Simulation summary

r²SCAN+rVV10 run on freestanding ZrO2 membrane with (110) faces and 8 cation layers, derived from the polar oIII polymorph (Pca2_1), polar axis c, with 1 HF taken up on each face per 37 Å² cell (remark: not checked against measurements) finished: CN_eff (cation layer 1 from the surface, two-face average) = 5.9, CN_eff (cation layer 2 from the surface, two-face average) = 6.5, CN_eff (cation layer 3 from the surface, two-face average) = 6.75, CN_eff (cation layer 4 from the surface, two-face average) = 6.7
r²SCAN+rVV10 run on unsupported (-111) nanosheet comprising 8 cationic layers of m-HfO2 (P21/c), bare (remark: not checked against measurements) finished: CN_eff (cation layer 1 from the surface, two-face average) = 5.8, CN_eff (cation layer 2 from the surface, two-face average) = 6.8, CN_eff (cation layer 3 from the surface, two-face average) = 6.8, CN_eff (cation layer 4 from the surface, two-face average) = 6.8
r²SCAN+rVV10 run on freestanding Hf0.5Zr0.5O2 membrane with (011) faces and 8 cation layers, derived from the polar oIII polymorph (Pca2_1), polar axis c, Hf and Zr in alternate planes, with 3 NH3 taken up on each face per 37 Å² cell (remark: not checked against measurements) finished: effective coordination number (ECoN) of cation layer 1 from the positive polar face = 6.2, effective coordination number (ECoN) of cation layer 2 from the positive polar face = 6.9, effective coordination number (ECoN) of cation layer 3 from the positive polar face = 6.3, effective coordination number (ECoN) of cation layer 4 from the positive polar face = 6.5, effective coordination number (ECoN) of cation layer 5 from the positive polar face = 6.4, effective coordination number (ECoN) of cation layer 6 from the positive polar face = 6.6